Simulation summary

Task: estimate the r2SCAN+rVV10 result for HfCl4 on clean anatase TiO2(101) (undissociated, 0.86 molecules/nm²).
Answer: net Bader charge of the adsorbate 0.07 e and E_vac(after adsorption) − E_vac(before adsorption) 0.94 eV

Task: estimate the PBEsol on r2SCAN+rVV10 geometries result for a free-standing (011) slab of polar orthorhombic (Pca21) ZrO2 with 6 cation layers (polar axis [001], positive face: F⁻ added, negative face: O → F, 1 each per 38 Å²) (remark: not checked against measurements; rough, as the bare film leaves this phase).
Answer: total-energy change from the pristine slab per charge pair introduced at the surfaces, with HF as reactant and H2O as product (negative = exothermic) -1.381 eV

Q: What does r2SCAN+rVV10 give for a-HfO2 (initially 6.7 OH/nm²) with 6.7 OH/nm² replaced by Cl (A = 1.20 nm² per surface cell) (remark: a rebuilt layer, which a real surface needn't reach; one patch of a glass that a learned potential made)?
A: The mean atoms-in-molecules (AIM) charge by Bader partitioning for added Cl with Hf coordination number 2 is -0.67 e and the mean Cl-Hf bond distance for added Cl coordinated to 2 Hf is 2.586 Å.

Q: What does TASK on r2SCAN geometries give for the hexagonal stacking band of 4 layers on (111) in boron phosphide [F-43m] (both faces combined, in a supercell with a 50 Å repeat) (remark: not checked against measurements; a shift away from the gap comes only from the repetition)?
A: The calculated band gap reduction is 0.104 eV, the ΔEv relative to the perfect crystal is 0.148 eV and the CBM shift relative to the perfect crystal is 0.044 eV.

Task: estimate the LAK + defect scattering theory result for Cl on Ni's site in Ni2Si [Pnma] (the 4c Ni site whose nearest neighbor is Si at 2.32 Å) (remark: not checked against measurements).
Answer: Tr(Δρ0)/(3c) (c → 0) 34.1 μΩ cm per at.%

Task: estimate the r2SCAN result for the (110) antiphase boundary in gallium phosphide [F-43m] (with in-plane displacement from the ideal configuration, biaxial strain ε∥ = +2%).
Answer: expansion normal to the fault plane 0.024 Å

Task: estimate the CCSD(T)//ωB97X-D3(BJ) result for the process e⁻ + AlCl(PH3) → AlCl⁻ + PH3 (DEA, gas phase) (remark: not checked against measurements).
Answer: minimum energy thermochemically required for the reaction at 0 K -0.07 eV

Q: What does r2SCAN+rVV10//rev-vdW-DF2 give for the surface reaction Ir(acac)3(ads) → Ir(acac)2(ads) + acac(ads) on Ir(111) at an initial O coverage of 5.0 nm⁻² (1.61 nm² cell, acac: acetylacetonate) (remark: the same calculation in rev-vdW-DF2 missed its lab check on clean surfaces' barriers; any barrier to entering the layer is left out; DFT didn't follow the whole path)?
A: The apparent activation energy relative to the gas-phase reactant is -1.12 eV.